crystal	system	functional	remark	result
step from cyclo[CCHCH2CHCHCHCH2CH]* and O* (initial state) to cyclo[CCCH2CHCHCHCH2CH]* and OH* (final state) on the Rh(111) facet	-	rev-vdW-DF2	not checked against measurements	energy of reaction with all species adsorbed separately 0.17 eV
reaction Mo(C6H6)* + O* → Mo(cyclo[CCHCHCHCHCH])* + OH* on Mo(111)	-	RPBE//rev-vdW-DF2	this method puts whole depositions too far uphill	energy of reaction with all species adsorbed separately 0.65 eV
bare (110) face of tungsten	reaction EtOH → C2H5O* + H* (by C-H scission; EtOH = ethanol), 1.13 nm² cell	r²SCAN+rVV10	not checked against measurements	ΔE_rxn (separated reactants → adsorbed products, surface annealed) -1.90 eV
clean TiN(100)	reaction Hf(NMe2)3* → Hf(NMe2)2* + NMe2* (further dissociation; following Hf(NMe2)4 → Hf(NMe2)3* + NMe2*; the grafted Hf is bonded to one N of the surface), 1.16 nm² cell	RPBE//r²SCAN+rVV10	not checked against measurements; its electronic state is in doubt	energy of reaction to the product, lowest-energy site found 1.81 eV